DFT results

## ordered Hf0.5Zr0.5SiSe0.75S0.25 (space group I4mm)
DFT-PBEsol results
remark: doubtful: it includes the strain energy of another functional's geometry
mixing enthalpy with respect to P4mm HfZrSi2S2 and P4mm HfZrSi2Se2: 9.637 meV/atom